Simulation summary

Crystal, System, Method, Remark, Initial-state Zn 1s binding energy relative to the average for zinc in the defect-free film [eV], "Zn 1s binding energy shift without final-state effects, relative to the same atom in the absence of the defect [eV]"
amorphous In-Ga-Zn oxide (In:Ga:Zn = 1:1:2), "Zn atom (bonded to 4 O; 3.81 Å from the defect) at an O vacancy holding one H (charge -1; as H on metal; the missing O was bonded to 1 In and 2 Zn; nearest metals Zn at 1.9 Å, Zn at 2.3 Å, Zn at 2.9 Å, In at 2.9 Å and Zn at 3.3 Å)", DFT (r2SCAN), "not checked against measurements; a learned potential made the glass; it may ionize in a larger cell; metals trap two of the electrons, and in HSE06 such forms are almost never as stable as charge +1; includes a lasting rearrangement of the glass; without the cell's charged background, about 0.2 eV higher per unit of positive charge; with the core hole its sign may differ", -0.08, -0.27
low-density non-crystalline InGaZnO₄ (mass density 5.53 g/cm³), "Zn atom (bonded to 4 O; 3.32 Å from the defect) at an O vacancy holding one H (charge -1; as H on metal; the missing O was bonded to 1 In, 1 Ga and 2 Zn; nearest metals Zn at 1.9 Å, Ga at 1.9 Å, In at 2.3 Å, Zn at 2.4 Å and Ga at 3.5 Å)", DFT (r2SCAN), "not checked against measurements; a learned potential made the glass; it may ionize in a larger cell; metals trap two of the electrons, and in HSE06 such forms are almost never as stable as charge +1; without the cell's charged background, about 0.2 eV higher per unit of positive charge; with the core hole its sign may differ", -0.04, -0.06
amorphous In-Ga-Zn oxide (In:Ga:Zn = 2:1:1), "Zn atom (bonded to 3 O; to 4 O without the defect; 2.71 Å from the defect) at interstitial H (charge -1; as a hydroxyl; nearest metals In at 2.5 Å, In at 2.7 Å, Zn at 2.7 Å, In at 2.8 Å and Ga at 3.0 Å)", DFT (r2SCAN), "not checked against measurements; a learned potential made the glass; metals trap two of the electrons, and in HSE06 such forms are almost never as stable as charge +1; includes a lasting rearrangement of the glass; without the cell's charged background, about 0.2 eV higher per unit of positive charge; with the core hole its sign may differ", 1.26, 1.26
amorphous In-Ga-Zn-O (In:Ga:Zn = 3:2:1), "Zn atom (bonded to 4 O; 2.64 Å from the defect) at interstitial H (charge +1; as a hydroxyl; nearest metals Ga at 2.4 Å, In at 2.6 Å, Zn at 2.6 Å, Ga at 2.8 Å and In at 3.1 Å)", DFT (r2SCAN), "not checked against measurements; a learned potential made the glass; without the cell's charged background, about 0.2 eV higher per unit of positive charge; with the core hole its sign may differ", -0.17, 0.13
amorphous In-Zn-O with In:Zn = 1:2, "Zn atom (bonded to 4 O; 3.98 Å from the defect) (the higher in shift of 2 such) at interstitial H (charge +1; as a hydroxyl; nearest metals Zn at 2.3 Å, In at 2.6 Å, In at 2.8 Å, In at 2.9 Å and Zn at 3.2 Å)", DFT (r2SCAN), "not checked against measurements; a learned potential made the glass; without the cell's charged background, about 0.2 eV higher per unit of positive charge; with the core hole its sign may differ", 0.42, 0.15
amorphous In-Ga-Zn oxide (In:Ga:Zn = 1:3:2), "Zn atom (bonded to 5 O; 2.40 Å from the defect) at interstitial H (charge +1; as a hydroxyl; nearest metals Zn at 2.4 Å, In at 2.5 Å, In at 2.8 Å, Ga at 2.9 Å and Zn at 2.9 Å)", DFT (r2SCAN), "not checked against measurements; a learned potential made the glass; without the cell's charged background, about 0.2 eV higher per unit of positive charge; with the core hole its sign may differ", -0.08, 0.32
amorphous In-Ga-Zn-O (In:Ga:Zn = 2:1:3), "Zn atom (bonded to 5 O; 2.49 Å from the defect) at interstitial H (charge +1; as a hydroxyl; nearest metals In at 2.3 Å, Zn at 2.5 Å, In at 2.6 Å, Zn at 3.0 Å and In at 3.1 Å)", DFT (r2SCAN), "not checked against measurements; a learned potential made the glass; without the cell's charged background, about 0.2 eV higher per unit of positive charge; with the core hole its sign may differ", -0.40, -0.14
amorphous Ga-Zn-O with Ga:Zn = 1:5, "Zn atom (bonded to 4 O; 3.52 Å from the defect) at an O vacancy holding one H (charge -1; as H on metal; the missing O was bonded to 4 Zn; nearest metals Zn at 1.7 Å, Zn at 2.1 Å, Zn at 2.2 Å, Zn at 2.7 Å and Ga at 3.1 Å)", DFT (r2SCAN), "not checked against measurements; a learned potential made the glass; it may ionize in a larger cell; metals trap two of the electrons, and in HSE06 such forms are almost never as stable as charge +1; without the cell's charged background, about 0.2 eV higher per unit of positive charge; with the core hole its sign may differ", 0.27, 0.08
amorphous In-Zn-O with In:Zn = 1:1, "Zn atom (bonded to 4 O; 3.31 Å from the defect) at an O vacancy (charge 0; the missing O was bonded to 1 In and 3 Zn; nearest metals In at 1.7 Å, Zn at 1.7 Å, Zn at 1.7 Å, Zn at 2.6 Å and Zn at 3.3 Å)", DFT (r2SCAN), not checked against measurements; a learned potential made the glass; with the core hole its sign may differ, 0.04, -0.20
amorphous In-Ga-Zn oxide (In:Ga:Zn = 3:1:2), "Zn atom (bonded to 4 O; 2.62 Å from the defect) at interstitial H (charge -1; as a hydroxyl; nearest metals Zn at 2.5 Å, Ga at 2.6 Å, Zn at 2.6 Å, Zn at 2.6 Å and In at 2.7 Å)", DFT (r2SCAN), "not checked against measurements; a learned potential made the glass; it may ionize in a larger cell; metals trap two of the electrons, and in HSE06 such forms are almost never as stable as charge +1; includes a lasting rearrangement of the glass; without the cell's charged background, about 0.2 eV higher per unit of positive charge; with the core hole its sign may differ", -0.01, -0.03
amorphous In-Ga-Zn-O (In:Ga:Zn = 5:1:6), "Zn atom (bonded to 4 O; 3.55 Å from the defect) at an O vacancy (charge 0; the missing O was bonded to 2 In and 2 Zn; nearest metals In at 1.4 Å, Zn at 2.2 Å, Zn at 2.6 Å, Zn at 2.6 Å and In at 2.7 Å)", DFT (r2SCAN), not checked against measurements; a learned potential made the glass; with the core hole its sign may differ, -0.24, -0.07
amorphous In-Ga-Zn-O (In:Ga:Zn = 1:3:6), "Zn atom (bonded to 4 O; to 5 O without the defect; 2.51 Å from the defect) at an O vacancy holding one H (charge +1; as H on metal; the missing O was bonded to 2 Ga and 2 Zn; nearest metals Ga at 1.8 Å, Ga at 2.3 Å, Zn at 2.3 Å, Zn at 2.5 Å and Zn at 3.2 Å)", DFT (r2SCAN), "not checked against measurements; a learned potential made the glass; without the cell's charged background, about 0.2 eV higher per unit of positive charge; with the core hole its sign may differ", 0.26, 0.44
amorphous In-Ga-Zn-O (In:Ga:Zn = 3:1:1), "Zn atom (bonded to 4 O; 3.91 Å from the defect) at an O vacancy (charge 0; the missing O was bonded to 2 In and 1 Zn; nearest metals In at 2.0 Å, Zn at 2.1 Å, In at 2.6 Å, In at 2.7 Å and Ga at 3.4 Å)", DFT (r2SCAN), not checked against measurements; a learned potential made the glass; it may ionize in a larger cell; with the core hole its sign may differ, 0.25, -0.02
amorphous In-Ga-Zn oxide (In:Ga:Zn = 10:1:1), "Zn atom (bonded to 4 O; 3.91 Å from the defect) at an O vacancy holding one H (charge -1; as H on metal; the missing O was bonded to 2 In and 1 Ga; nearest metals Ga at 2.0 Å, In at 2.7 Å, In at 3.0 Å, In at 3.1 Å and In at 3.4 Å)", DFT (r2SCAN), "not checked against measurements; a learned potential made the glass; it may ionize in a larger cell; metals trap two of the electrons, and in HSE06 such forms are almost never as stable as charge +1; includes a lasting rearrangement of the glass; without the cell's charged background, about 0.2 eV higher per unit of positive charge; with the core hole its sign may differ", -0.30, -0.30
amorphous In-Zn oxide (In:Zn = 1:3), "Zn atom (bonded to 4 O; 3.59 Å from the defect) at an O vacancy (charge +2; the missing O was bonded to 4 Zn; nearest metals Zn at 2.4 Å, Zn at 2.5 Å, Zn at 2.6 Å, Zn at 2.6 Å and Zn at 3.3 Å)", DFT (r2SCAN), "not checked against measurements; a learned potential made the glass; includes a lasting rearrangement of the glass; without the cell's charged background, about 0.2 eV higher per unit of positive charge; with the core hole its sign may differ", -0.14, -0.44
amorphous In-Ga-Zn-O (In:Ga:Zn = 1:2:1), "Zn atom (bonded to 4 O; 2.70 Å from the defect) at an O vacancy (charge +2; the missing O was bonded to 3 Ga; nearest metals Ga at 2.0 Å, Ga at 2.1 Å, Ga at 2.2 Å, Zn at 2.7 Å and Zn at 3.1 Å)", DFT (r2SCAN), "not checked against measurements; a learned potential made the glass; without the cell's charged background, about 0.2 eV higher per unit of positive charge; with the core hole its sign may differ", -0.11, -0.03
amorphous In-Zn-O with In:Zn = 1:5, "Zn atom (bonded to 4 O; 3.91 Å from the defect) at an O vacancy holding one H (charge -1; as H on metal; the missing O was bonded to 3 In; nearest metals In at 2.1 Å, In at 2.1 Å, In at 2.3 Å, In at 3.5 Å and Zn at 3.5 Å)", DFT (r2SCAN), "not checked against measurements; a learned potential made the glass; it may ionize in a larger cell; metals trap two of the electrons, and in HSE06 such forms are almost never as stable as charge +1; without the cell's charged background, about 0.2 eV higher per unit of positive charge; with the core hole its sign may differ", -0.34, -0.03
amorphous Ga-Zn-O with Ga:Zn = 1:1, "Zn atom (bonded to 4 O; 2.11 Å from the defect) at an O vacancy holding one H (charge -1; as H on metal; the missing O was bonded to 2 Ga and 2 Zn; nearest metals Ga at 1.3 Å, Zn at 1.8 Å, Zn at 2.1 Å, Zn at 3.2 Å and Zn at 3.4 Å)", DFT (r2SCAN), "not checked against measurements; a learned potential made the glass; metals trap two of the electrons, and in HSE06 such forms are almost never as stable as charge +1; without the cell's charged background, about 0.2 eV higher per unit of positive charge; with the core hole its sign may differ", -0.06, 0.09
amorphous In-Ga-Zn-O (In:Ga:Zn = 2:1:2), "Zn atom (neighbours O at 1.97, 2.01 and 2.03 Å; H at 1.61 Å; nearest metal Ga at 3.05 Å; 1.61 Å from the defect) at an O vacancy holding two H (charge +2; as one H on metal and a hydroxyl; the missing O was bonded to 2 In, 1 Ga and 1 Zn; nearest metals Zn at 1.9 Å, In at 2.2 Å, Ga at 2.4 Å, In at 2.6 Å and Zn at 3.2 Å)", DFT (r2SCAN), "not checked against measurements; a learned potential made the glass; without the cell's charged background, about 0.2 eV higher per unit of positive charge; with the core hole its sign may differ", 0.84, 0.44